- boundary diffusion of Zn along the Σ5 (001) TGB in face-centered cubic Cu: PBEsol (remark: the same calculation in r2SCAN missed its lab check) energy of Zn in the substitutional position above its ground-state configuration there 0.00 eV, E(Zn_Cu + V_Cu pair) − E(most stable Zn state there) 0.60 eV, Zn interstitial(cy) energy relative to the Zn ground-state configuration there 0.68 eV
- Zn diffusion along the coincidence interface of Mo(110) with β-Si3N4(0001), matched at 15:2 surface cells, rotated by 19.5°, Si3N4 strained by 3.6% and 1.5%: PBEsol (remark: the same calculation in r2SCAN missed its lab check; an idealized interface) energy of Zn in the substitutional position above its ground-state configuration there 0.00 eV, E(Zn_Mo + V_Mo pair) − E(most stable Zn state there) 1.07 eV, Zn interstitial(cy) energy relative to the Zn ground-state configuration there 0.38 eV
- zinc volume diffusion in crystalline fcc iridium: PBEsol (remark: the same calculation in r2SCAN missed its lab check) energy of Zn in the substitutional position above its ground-state configuration there 0.00 eV, E(Zn_Ir + V_Ir pair) − E(most stable Zn state there) 1.88 eV